Calculated properties

compound  space group  system  functional  remark  result
Si dangling bond (backed by two N and one O) with an added CH3 near the Si4O5N2/Si(001) interface  -  1.9 Å from interface 1 on the amorphous Si4O5N2 side  hybrid DFT (HSE06)  one site in one model  net spin moment (charge state 0) 0.00 μB
the aqueous oxidation of the Si-H bond of SiH3-H by H2SO5  -  3 further explicit waters, etchant at 1 mol/L, its parts already together, one-step oxidation  r2SCAN-D4/SMD//B3LYP-D4  this method missed its lab check; B3LYP-D4 and ωB97M-V disagree, so the saddle may be misplaced  Gibbs energy barrier at 25 °C (largest rise from the reactants or any minimum reached first) 88.0 kJ/mol; log10 of the Eyring rate per bond in s⁻¹ (25 °C, 1 mol/L of preassociated etchant) -2.6
fluorine atom adsorbed on the (100) surface of rhodium  -  10.4 F/nm² adlayer (6 per cell), weakest-bound atom in its most stable position, in the presence of the other adatoms  rev-vdW-DF2  -  height of F above the clean surface's top atoms 1.59 Å; distance from F to the nearest Rh 2.07 Å; distance from F to the nearest other F of the layer 2.86 Å; Bader charge of F -0.54 e
wurtzite AlN  P6_3mc, no. 186  vanadium-on-Al substitution, spin state with total moment 2 μB for defect charge 0 and 3 μB for defect charge -1  hybrid DFT (HSE06)  -  transition level above valence band (0/-1) 4.67 eV; transition level below conduction band (0/-1) 0.92 eV
hcp Ru (10-13)[1-210] symmetrical tilt grain boundary containing S  -  number of solute atoms per unit GB area = 1.5 nm⁻²  RPBE  the same calculation in r2SCAN missed its lab check  segregation energy from its most stable site in bulk Ru (negative if bound) (most stable site) -1.25 eV
amorphous In-Ga-Zn oxide (In:Ga:Zn = 1:4:1)  -  O atom (bonded to 3 Ga; 3.94 Å from the defect) at interstitial H (charge -1; as a hydroxyl; nearest metals Ga at 2.3 Å, Ga at 2.4 Å, Ga at 2.6 Å, Ga at 2.7 Å and Ga at 2.8 Å)  LAK on r2SCAN geometries  such values missed their lab check; a learned potential made the glass; metals trap two of the electrons, and in HSE06 such forms are almost never as stable as charge +1; includes a lasting rearrangement of the glass  quadrupole coupling C_Q of ¹⁷O 5.26 MHz
supported Pd_3 cluster on θ-TaN(0001) terminated by a complete NH layer at the next N positions  -  lowest-energy structure found, unreacted with the surface  RPBE  the same calculation in r2SCAN+rVV10 missed its lab check; rests on an intact structure that is metastable against reacting with the surface; a cluster changed between flat and heaped in this method; an idealized termination; the flat form isn't level  energy to detach one atom as an isolated adatom 1.82 eV
the aqueous oxidation of the Si-Si bond of Si(SiH3)F2-SiH3 (a cluster model of silicon) by H2O2  -  2 further explicit waters, etchant at 1 mol/L, multistep oxidation  PBE0-D3(BJ)/SMD//B3LYP-D4  this method missed its lab check; the change with temperature is unreliable  log10 of the Eyring rate per bond in s⁻¹ (80 °C, 1 mol/L of etchant) 2.2
α-quartz SiO2  P3221  B on Si's site next to Ge on Si's site, net spin 1 μB at charge -2 and 0 μB at charge -3, in a metastable form at charge -2  DFT (r2SCAN)  it has rearranged away from the named sites; one charge is never the lowest (negative U); the pair isn't bound at some charges; an unsure charge correction; such values missed their lab check  emission width at 0 K (electron capture at charge -2) 0.67 eV; emission width at 0 K (hole capture at charge -3) 0.59 eV
the reaction NbBr5* → NbBr4* + Br* on Si-terminated NbSi2(10-12) precovered with 16.9 Nb per nm²  -  1.53 nm² cell  optB88-vdW//rev-vdW-DF2  the same calculation in rev-vdW-DF2 missed its lab check on clean surfaces' barriers; the surface itself rearranges; counts from the reactant's rearranged layer; the layer is metastable; only an estimate, as no saddle converged  energy of the transition state relative to the gas-phase reactant -6.66 eV
Ti_4 cluster on β-Si3N4(10-10) with 4.5 NH2 and 4.5 NH groups per nm²  -  lowest-energy structure found, unreacted with the surface  DFT (PBEsol)  the same calculation in r2SCAN+rVV10 missed its lab check; may include a change of the surface itself; rests on an intact structure that is metastable against reacting with the surface; the flat form isn't level  binding energy per atom against isolated adatoms (positive if bound) 1.89 eV; energy to detach one atom as an isolated adatom 2.53 eV; energy per atom relative to the bulk metal 2.11 eV; binding energy per atom against free atoms (positive if bound) 3.72 eV; energy to split into adsorbed clusters of 2 and 2 atoms 2.38 eV
N2OSi2  Cmc2_1, no. 36  B–F complex (B_Si–F_O), charge -1, spin 1/2, about C1 symmetry, nucleus: F with 1 Si at 1.69 Å, part of the defect, 1.69 Å from the atom with the most spin  DD-PBE0 on HSE06 geometries  this charge is never the stable one  isotropic ¹⁹F hyperfine coupling a 626 MHz; axial ¹⁹F hyperfine coupling b (A∥ = a + 2b) 175 MHz; net spin on the atom (in its Voronoi cell) 0.115 electrons
amorphous HfO2 surface with OH at an areal density of 6.7 nm⁻²  -  C atom (bonded to 3 H and N) of intact adsorbed HNEtMe, adsorbed at a surface density of 0.84 × 10¹⁴ per cm²  r2SCAN on r2SCAN+rVV10 geometries  one small patch, and a learned potential made the glass  Bader charge of C (ground state) 0.35 e; Bader charge of C (with the core hole, counting its charge) -0.77 e; adsorbate's gain of Bader electrons with the core hole (which overstates the charge transfer) 0.12
all-amorphous Al2O3-on-InGaZn4O7 stack  -  O atom (bonded to 2 Al at 1.75 to 1.84 Å and 2 Zn at 2.01 to 2.12 Å; 0.1 Å into the amorphous Al2O3 from the interface) in a stack  r2SCAN ΔSCF on HSE06 geometries  atoms' shifts narrowly missed their lab check; one small model of the interface  core-level O 1s binding-energy shift (relative to the mean line inside the amorphous Al2O3) -0.10 eV
aqueous conversion of [Ce(C5HF6O2)(H2O)6]²⁺ (square antiprismatic, doublet, ligand bound by 2 carbonyl O) to [Ce(C5HF6O2)(H2O)5]²⁺ (pentagonal bipyramidal, doublet, ligand bound by 2 carbonyl O)  -  balanced by liquid water; ligand, in any protonation state: hexafluoroacetylacetonate  LC-ωPBE-D3(BJ)/SMD//B3LYP-D4 with no outer waters  not checked against measurements  standard Gibbs energy change at 25 °C 8.0 kJ/mol
zincblende GaP  F-43m, no. 216  Te-on-P substitution (Te_P), most favourable atomic arrangement for each defect charge  DD-r2SCAN  not checked against measurements  relaxation volume (charge +1, Fermi level at the valence band top) 16.2 Å³; relaxation volume (charge +1, Fermi level at the conduction band bottom) 13.3 Å³; slope of the formation energy with tensile biaxial strain in the (001) plane (charge +1, Fermi level at the valence band top) -105 meV/%; slope of the formation energy with tensile strain under uniaxial stress along [110] (charge +1, Fermi level at the valence band top) -51 meV/%
bond-breaking step MoOCl4* → MoCl4* + O* on aluminum-precovered molybdenum (110), 14.3 Al nm⁻²  -  lateral cell area: 1.12 nm²  r2SCAN+rVV10//rev-vdW-DF2  the same calculation in rev-vdW-DF2 missed its lab check on clean surfaces' barriers; it may split as it lands; the saddle has no imaginary mode on a rigid slab  activation barrier from the adsorbed reactant 0.58 eV
SiHCl3(ads) → SiHCl2(ads) + Cl(ads) on Si-terminated NiSi2(111), CH2CHCH2-precovered at 5.2 nm⁻²  -  lateral cell area: 1.15 nm²  rev-vdW-DF2  this method missed its lab check on clean surfaces' barriers; the surface itself rearranges; the layer has a lower arrangement that the search missed; the search may have missed a lower arrangement of the layer; the barrier may be too low, as DFT didn't follow the whole path  activation barrier from the adsorbed reactant 2.12 eV; reverse activation barrier from the separately adsorbed products 1.98 eV
zincblende AsGa  F-43m, no. 216  Se–H complex (Se_As–H_i), charge +1, spin 1/2, about C3v symmetry, nucleus: As with 4 Ga at 2.42 to 2.45 Å, 4.61 Å from the atom with the most spin, mean of 3 alike  hybrid DFT (HSE06)  this charge is never the stable one  quadrupole coupling eQVzz/h of ⁷⁵As -11.2 MHz; field-gradient asymmetry η 0.82; net spin on the atom (in its Voronoi cell) 0.035 electrons; net s spin on the atom (in its PAW sphere) 0.001 electrons; net p spin on the atom (in its PAW sphere) 0.016 electrons; net d spin on the atom (in its PAW sphere) 0.001 electrons
4H-SiC  P63mc  Cl on C's site next to vanadium (V, which isn't a vacancy) on Si's site, 4H polytype, charge +1, spin 3/2, on the quasi-cubic site of C and the quasi-cubic site of Si, about Cs symmetry, nucleus: Cl with 3 Si at 2.24 to 2.55 Å and 1 V at 2.35 Å, part of the defect, 2.35 Å from the atom with the most spin  r2SCAN on HSE06 geometries  -  quadrupole coupling eQVzz/h of ³⁵Cl 15.1 MHz; net spin on the atom (in its Voronoi cell) 0.064 electrons
(2×1)-reconstructed Si(100) surface with each dimer atom capped by a single H  -  band of the scissor of BH2 bonded to B (one mode per cell) at the reacting site after the step Si-H* + B2H6 → Si-B2H5* + H2, A_cell = 1.2 nm²  DFT (PBEsol)  not checked against measurements; the product may have lower forms; rough, from few k-points  infrared intensity (per cell, summed over both in-plane directions) 45 km/mol
Ge(110), with one H on each top Ge atom  -  etch step (*Ge)(*GeH)2GeCl + HCl(g) → (*GeH)2GeCl2 + *GeH (HCl breaking the Ge-Ge back bond), 1.36 nm² cell  transition-state theory on r2SCAN+rVV10  this method missed its lab check on barriers  log10 of the rate of crossing the barrier in s⁻¹ (from the gas at 1 Torr, per free site, 25 °C) -25.4; log10 of the rate of crossing the barrier in s⁻¹ (from the gas at 1 Torr, per free site, 250 °C) -12.9; log10 of the rate of crossing the barrier in s⁻¹ (from the gas at 1 Torr, per free site, 600 °C) -6.2; log10 of the rate constant of crossing the barrier in s⁻¹ (from the adsorbed state, 25 °C) -19.9; log10 of the rate constant of crossing the barrier in s⁻¹ (from the adsorbed state, 250 °C) -6.1
amorphous indium-gallium oxide (1:2 In:Ga)  -  O atom (bonded to 2 In and 2 Ga at 1.84 to 2.32 Å), defect-free, melt-quenched sample 3  HSE06 on r2SCAN geometries  such values missed their lab check; a learned potential made the glass  quadrupole coupling C_Q of ¹⁷O 1.92 MHz
oxygen at the Σ5 (310)[001] symmetric tilt grain boundary in bcc tungsten  -  1 solute atom per 0.79 nm²  DFT (r2SCAN)  only its sign was checked against measurements  Rice-Wang change in the work of separation per solute atom (negative if embrittling) (solute at its most stable site on either fracture surface) -2.81 eV; change in the work of separation per area (solute at its most stable site on either fracture surface) -0.57 J/m²